r²SCAN predicts that Hf2Fe3Co3B4 (P6/mmm) (no spin) has a formation energy of -0.35 eV/atom.

r²SCAN predicts that RuMo2Se4 (P-1) has a density of 6.64 g/cm³, an energy above competing phases of -33 meV/atom and a cohesive energy of 4.63 eV/atom.